Calculated properties

We ran DFT (r2SCAN) on a (0 0 1)-oriented Pb$_2$InCu surface in P4/nmm and found that its surface energy per unit area is 0.3 J/m^2.
We ran r²SCAN+U on the (510) surface of CuMg4O5 in C2/m (remark: may be polar) and found that its surface energy per unit area is 2.2 J/m^2.